low-cristobalite AlO4P (space group C222_1) by r²SCAN → theoretical lowest direct bandgap 6.31 eV
cubic Li2SnZn (space group Fm-3m) by r²SCAN → theoretical density 4.91 g/cm3, formation energy with respect to competing phases 101 meV atom⁻¹, cohesive energy 2.23 eV atom⁻¹, Fermi-level density of states 0.27 per eV per atom
orthorhombic Mg2O4Ti (space group Imma) by r²SCAN → theoretical density 3.56 g/cm3, formation energy with respect to competing phases 23 meV atom⁻¹, cohesive energy 5.92 eV atom⁻¹ [measured: Mg2O4Ti (Fd-3m): density 3.52 g/cm³ (single crystal, synthetic octahedral crystals, specific gravity)]
monoclinic Ba2LaO6Ta (space group P2_1/c) by HSE → theoretical lowest direct bandgap 5.20 eV
Be5CP2 (space group I-4m2) by diffusion Monte Carlo on cohesion (with LDA's fixed nodes, against r2SCAN+rVV10) → diffusion Monte Carlo correction to the cohesive energy -0.40 eV atom⁻¹
LiPaO3 (space group R3c) by HSE → theoretical energy band gap 5.18 eV
NH4F (space group P63mc) by HSE → theoretical lowest direct bandgap 8.08 eV, theoretical density 1.01 g/cm3, formation energy with respect to competing phases -43 meV atom⁻¹ [measured: density 1.009 g/cm³ (solid, 298 K, hexagonal)]
T-O4TaY (space group I4_1/a) by r²SCAN → theoretical density 7.48 g/cm3, formation energy with respect to competing phases 18 meV atom⁻¹, cohesive energy 7.42 eV atom⁻¹ [measured: O4TaY (phase not stated): density 7.5 g/cm³ (Nb-activated phosphor)]
Pb2TeO2F4 (space group C2/m) by HSE → theoretical lowest direct bandgap 3.96 eV
tetragonal BIr5OsTi2 (space group P4/nmm) by GGA-PBE → net magnetic moment μ 0.00 μ_B/atom
cubic MgThZn2 (space group Fm-3m), pair: Mg Zn by PET-MAD scaled to r2SCAN, in a cluster expansion on structures that the potential relaxed and DFT didn't (remark: or higher) → temperature at which the structure becomes fully disordered in a machine-learning potential's cluster expansion, rescaled to DFT 4000 K
monoclinic BeF6LuRb (space group P2_1/m) by r²SCAN → theoretical energy band gap 7.89 eV